DFT results

antiperovskite Ni<sub>3</sub>InC, wavelength: 633, thickness: 10 by PBEsol => average 400–700 nm optical absorption per particle volume for a small spherical nanoparticle in water 15.9 μm² per μm³, average 700–1350 nm optical absorption per particle volume for a small spherical nanoparticle in water 8.5 μm² per μm³, ⟨ε<sub>2</sub>^inter⟩ (λ = 800–2500 nm) 24.8
tetragonal Sc<sub>5</sub>Mo<sub>4</sub>Ru<sub>6</sub> in No. 139, wavelength: 633, thickness: 10 by PBEsol => average 400–700 nm optical absorption per particle volume for a small spherical nanoparticle in water 11.5 μm² per μm³, average 700–1350 nm optical absorption per particle volume for a small spherical nanoparticle in water 4.2 μm² per μm³, ⟨ε<sub>2</sub>^inter⟩ (λ = 800–2500 nm) 47.9
cubic IrAlSi in No. 216, wavelength: 633, thickness: 10 by PBEsol => average 400–700 nm optical absorption per particle volume for a small spherical nanoparticle in water 26.9 μm² per μm³, average 700–1350 nm optical absorption per particle volume for a small spherical nanoparticle in water 3.6 μm² per μm³, ⟨ε<sub>2</sub>^inter⟩ (λ = 800–2500 nm) 18.3
rhombohedral Mg<sub>3</sub>Ag<sub>12</sub>Cd<sub>3</sub>Al<sub>2</sub> in No. 155, wavelength: 633, thickness: 10 by PBEsol => average 400–700 nm optical absorption per particle volume for a small spherical nanoparticle in water 12.4 μm² per μm³, average 700–1350 nm optical absorption per particle volume for a small spherical nanoparticle in water 2.5 μm² per μm³, ⟨ε<sub>2</sub>^inter⟩ (λ = 800–2500 nm) 67.5
monoclinic TiTaMo<sub>3</sub>S<sub>10</sub> in No. 8, wavelength: 633, thickness: 10 by r2SCAN => average 400–700 nm optical absorption per particle volume for a small spherical nanoparticle in water 5.2 μm² per μm³, average 700–1350 nm optical absorption per particle volume for a small spherical nanoparticle in water 3.2 μm² per μm³, ⟨ε<sub>2</sub>^inter⟩ (λ = 800–2500 nm) 7.7
Y2RuGe2 in C2/m, wavelength: 633, thickness: 10 by r2SCAN => average 400–700 nm optical absorption per particle volume for a small spherical nanoparticle in water 13.7 μm² per μm³, average 700–1350 nm optical absorption per particle volume for a small spherical nanoparticle in water 5.6 μm² per μm³, ⟨ε<sub>2</sub>^inter⟩ (λ = 800–2500 nm) 25.9
LiAl2 in I4/mmm, wavelength: 633, thickness: 10 by PBEsol => average 400–700 nm optical absorption per particle volume for a small spherical nanoparticle in water 4.6 μm² per μm³, average 700–1350 nm optical absorption per particle volume for a small spherical nanoparticle in water 3.3 μm² per μm³, ⟨ε<sub>2</sub>^inter⟩ (λ = 800–2500 nm) 25.3
hexagonal Sr<sub>7</sub>NiGe in No. 187, wavelength: 633, thickness: 10 by PBEsol => average 400–700 nm optical absorption per particle volume for a small spherical nanoparticle in water 57.2 μm² per μm³, average 700–1350 nm optical absorption per particle volume for a small spherical nanoparticle in water 8.5 μm² per μm³, ⟨ε<sub>2</sub>^inter⟩ (λ = 800–2500 nm) 27.5